{"compound": "Be2Cu3O5", "space_group": "P42/mmc", "method": "HSE06", "max. atomic moment [μB]": 0.70, "saturation magnetization [T]": 0.00, "energy advantage of parallel spin alignment over the best alternative arrangement [meV per magnetic atom]": -9}
{"compound": "MoCoF5", "space_group": "P-1", "method": "r2SCAN+U", "max. atomic moment [μB]": 2.56, "saturation magnetization [T]": 0.00, "energy advantage of parallel spin alignment over the best alternative arrangement [meV per magnetic atom]": -36.1}
{"compound": "Y2Sr2CP2", "space_group": "P4/nmm", "method": "r2SCAN+rVV10", "remark": "the magnetic order is undecided", "max. atomic moment [μB]": 0.04, "saturation magnetization [T]": 0.02, "unsigned degree of spin polarisation at EF [%]": 29}
{"compound": "RuAu2Se3", "space_group": "Pm", "method": "r2SCAN+rVV10", "max. atomic moment [μB]": 0.15, "saturation magnetization [T]": 0.00, "unsigned degree of spin polarisation at EF [%]": 7, "energy advantage of parallel spin alignment over the best alternative arrangement [meV per magnetic atom]": 4}
{"compound": "ReUO6", "space_group": "P4/mmm", "method": "r2SCAN+rVV10", "max. atomic moment [μB]": 0.23, "saturation magnetization [T]": 0.05, "unsigned degree of spin polarisation at EF [%]": 69, "energy advantage of parallel spin alignment over the best alternative arrangement [meV per magnetic atom]": 5}
{"compound": "TaFe2Rh", "space_group": "P4/nmm", "method": "r²SCAN", "max. atomic moment [μB]": 3.14, "saturation magnetization [T]": 1.09, "unsigned degree of spin polarisation at EF [%]": 8, "energy advantage of parallel spin alignment over the best alternative arrangement [meV per magnetic atom]": 31}
{"compound": "Co2Al", "space_group": "Pnma", "method": "r²SCAN", "max. atomic moment [μB]": 1.59, "saturation magnetization [T]": 0.99, "unsigned degree of spin polarisation at EF [%]": 10, "energy advantage of parallel spin alignment over the best alternative arrangement [meV per magnetic atom]": 53}
{"compound": "CoTe2", "space_group": "Pa-3", "method": "r2SCAN+rVV10", "max. atomic moment [μB]": 1.10, "saturation magnetization [T]": 0.18, "unsigned degree of spin polarisation at EF [%]": 82, "energy advantage of parallel spin alignment over the best alternative arrangement [meV per magnetic atom]": 119}